Simulation summary

[DFT (PBE)] Dy3Ni2Sn3 (space group Cmcm): a-axis lattice constant = 4.437 Å, lattice parameter b = 10.76 Å, cell parameter along the c axis = 14.88 Å